Computed values

At the r2SCAN level, Ag2ZnSn in Cmmm shows a formation energy per atom of 0.1 eV per atom.
According to HSEsol, ordered Sr2Sb0.75As0.25 in Amm2, orthorhombic has a volume of 35 A^3/atom.
According to OFR2, the calcium ruthenium lead oxide CaRuPb2O6 in R-3, rhombohedral has a magnetic moment of 0.2 μ_B/atom.
At the r2SCAN level, the tin cadmium mercury sulfide SnCdHg3S5 in R3m, rhombohedral shows a calculated direct band gap of 0.472 eV.
According to DD-PBE0, Li2MgGeS2Se2 in C2, monoclinic has a calculated direct band gap of 3.692 eV.
According to rVV10, HfSTe in R-3m, rhombohedral has a density of states N(E) averaged over approximately E_F ± 0.2 eV of 0.234 states/eV per atom.
At the MVS level, Tl2HfBr6 in C2/m shows a directionally averaged hole effective mass (harmonic mean) of 1.701 m0.
According to HSE06, CuInAg in P21/m has a calculated energy gap of 0.0 eV.
At the LDA level, RhY intermetallic in Pm-3m, cubic (on the lattice of RhIn) (remark: doubtful) shows a density of states N(E) averaged over approximately E_F ± 0.2 eV of 0.390 states/eV per atom and a ⟨v_F⟩ of 4.262 10⁵ m/s.
At the PET-OMAD-S (machine-learned potential) level, B2 LuZn in Pm-3m, cubic shows an arithmetic mean of the Voigt and Reuss shear moduli of 37.11 GPa, a VRH-averaged elastic modulus E of 95.32 GPa, an elastic constant C11 of 105.1 GPa, an elastic constant C12 of 57.89 GPa, an elastic constant C44 of 50.24 GPa and a Poisson's ratio ν_H in the Hill approximation of 0.284.
At the PBEsol level, TaNi intermetallic in P4/mmm, tetragonal (on the lattice of TaPt) shows a magnetic moment of 0.0 μ_B/atom.
According to r2SCAN, Ca2TeCl2 in P-3m1, trigonal has a calculated energy gap of 3.1 eV.